According to LAK on r²SCAN geometries, SiGe (F-43m) at 6.25% Mn occupancy of the Ge site (1.5×10²¹ Mn atoms per cm³) (ordered alloy, periodically repeated neutral dopants, lattice constants fixed at the undoped r2SCAN values, no SOC) (remark: not checked against measurements; its carriers are neither clearly free nor bound; the valence band edge is ill-defined) has a mean energy of the minority-spin Mn d level in the conduction band above the valence band edge of 1.77 eV, a lower edge of the minority-spin Mn d resonance in the conduction band relative to the valence band maximum of 0.91 eV, an E_top(Mn d, minority spin, in CB) − E_VBM of 3.33 eV, an electron filling of the minority-spin manganese d level within the conduction band of 0.0 % and a Mn weight of the minority-spin Mn d level in the CB of 57 %.